Within DD-RSH-CAM, Cd_Sc in cubic scandium oxide (Ia-3) (Wyckoff 8a site, 6-fold coordinated by O, mean neighbour distance 2.12 Å) (remark: this charge state isn't settled) is found to have a nearest-neighbor Cd-O distance (charge state +1) of 2.18 angstrom, an off-center displacement of Cd (charge state +1) of 0.00 angstrom, a nearest-neighbor Cd-O distance (charge state -1) of 2.28 angstrom and an off-center displacement of Cd (charge state -1) of 0.00 angstrom.
Cd_Sr in cubic strontium titanate was studied in DD-RSH-CAM, where its nearest-neighbor Cd-O distance (charge state +2) equals 2.28 angstrom, its off-center displacement of Cd (charge state +2) equals 0.35 angstrom, its nearest-neighbor Cd-O distance (charge state 0) equals 2.36 angstrom and its off-center displacement of Cd (charge state 0) equals 0.38 angstrom.
Within r2SCAN meta-GGA, Cd_W in WO3 (tungsten trioxide) (P21/c) is found to have a nearest-neighbor Cd-O distance (charge state +1) of 2.14 angstrom, an off-center displacement of Cd (charge state +1) of 0.34 angstrom, a nearest-neighbor Cd-O distance (charge state 0) of 2.11 angstrom, an off-center displacement of Cd (charge state 0) of 0.28 angstrom, a nearest-neighbor Cd-O distance (charge state -4) of 2.15 angstrom and an off-center displacement of Cd (charge state -4) of 0.12 angstrom.